DFT results

Formula, Functional, Remark, ΔE of dissociation at 0 K [eV]
gas-phase dissociation GeMe2(SiH3)⁺ → GeMe2 + SiH3⁺, ωB97M-V//ωB97X-D3(BJ), not checked against measurements; a structure keeps a stray imaginary mode, 3.40
gas-phase dissociation Sc(SiH3)Cl2⁺ (rearranged) → Sc(SiH3)Cl⁺ (rearranged) + Cl, ωB97M-V//ωB97X-D3(BJ), "not checked against measurements; unsure, as CCSD(T) disagrees", 3.99
the gas-phase dissociation SiHClBr⁻ → SiHCl⁻ + Br, ωB97M-V//ωB97X-D3(BJ), not checked against measurements, 3.97
the gas-phase dissociation Co(CO)2(NO)(NH3)⁻ → Co(CO)2(NO)⁻ + NH3, ωB97M-V//ωB97X-D3(BJ), not checked against measurements; spin-contaminated; the ion is at best metastable, -0.30
Ti(NH2)2⁺ → NH2⁺ + Ti(NH2) (gas phase), ωB97M-V//ωB97X-D3(BJ), not checked against measurements, 8.82
gas-phase dissociation BMeI2⁻ → BMeI⁻ + I, ωB97M-V//ωB97X-D3(BJ), not checked against measurements, 3.07
gas-phase dissociation YCl2(NEtMe)⁺ (rearranged) → YCl2 + NEtMe⁺ (rearranged), ωB97M-V//ωB97X-D3(BJ), not checked against measurements, 1.29
the gas-phase dissociation HfMeCl⁺ → HfMe⁺ + Cl, ωB97M-V//ωB97X-D3(BJ), not checked against measurements; spin-contaminated, 4.56
dissociation of HfOBr⁻ into HfO⁻ and Br in the gas phase, ωB97M-V//ωB97X-D3(BJ), "not checked against measurements; includes a large, rough spin-orbit shift", 4.93
PO⁺ formation from gaseous POF⁺ by neutral loss of F, ωB97M-V//ωB97X-D3(BJ), not checked against measurements, 2.05
dissociation of gaseous ZrFCl3⁺ into ZrFCl2 and Cl⁺, ωB97M-V//ωB97X-D3(BJ), not checked against measurements, 6.55
dissociation of MnO2F⁻ into MnOF⁻ and O in the gas phase, ωB97M-V//ωB97X-D3(BJ), "not checked against measurements; unsure, as CCSD(T) disagrees; the double hybrid and the other functionals disagree; a ground state's spin is unsure", 4.40
dissociation of IrOF2⁻ into IrF2⁻ and O in the gas phase, ωB97M-V//ωB97X-D3(BJ), not checked against measurements, 4.33
gas-phase dissociation Te(vinyl)Cl⁺ → Te(vinyl) + Cl⁺, ωB97M-V//ωB97X-D3(BJ), not checked against measurements, 7.36
gas-phase dissociation GeCpCl3⁻ → GeCl3⁻ + Cp, ωB97M-V//ωB97X-D3(BJ), not checked against measurements, 0.12
ScF⁺ formation from gaseous ScF2⁺ by neutral loss of F, ωB97M-V//ωB97X-D3(BJ), "not checked against measurements; unsure, as CCSD(T) disagrees", 5.85